Task: estimate the r²SCAN+rVV10 result for C6H8Cl2CuN2 in #12.
Answer: computed band gap 1.45 eV

Q: What does DFT-r2SCAN give for RaCdP2O7 in #2?
A: The computed band gap is 4.39 eV.